[DFT-LDA] Ni3ZnC [Pm-3m], Mg substituting for Zn, 1 in 8 (remark: doubtful: it includes the strain energy of another functional's geometry): energy of substitution = -0.8 eV
[r²SCAN] tetragonal CsMg2Zn2As3 [P-4m2, #115], K at the Cs position, 1 in 4: energy of substitution = 0.3 eV
[MACE-MPA-0 (machine-learned potential)] rhombohedral Eu3Pt2 [R-3, #148], Sr at the Eu position (10-fold site), 1 in 18: energy of substitution = 0.4 eV
[SevenNet-l3i5 (machine-learned potential)] InGa3PAs3 [P1], Se substituting for As (next to 2 Ga and 2 In), 1 in 12: energy of substitution = -0.5 eV
[DFT-LDA] Be2Zn2STe3 [P-4m2], Cu substituting for Be, 1 in 8 (remark: doubtful: it includes the strain energy of another functional's geometry): energy of substitution = 0.9 eV
[r²SCAN+SOC] orthorhombic ordered Cd0.75Hg0.25Se0.5Te0.5 [Amm2, #38], P at the Te position, 1 in 8 (remark: doubtful: it includes the strain energy of another functional's geometry): energy of substitution = 1.5 eV
[HSE] AuCu2Zn [P4/mmm], In substituting for Zn, 1 in 8 (remark: doubtful: it includes the strain energy of another functional's geometry): energy of substitution = 0.3 eV
[DFT-LDA] SnGeO4 [Cmmm], Ga substituting for Ge, 1 in 8 (remark: doubtful: it includes the strain energy of another functional's geometry): energy of substitution = 1.3 eV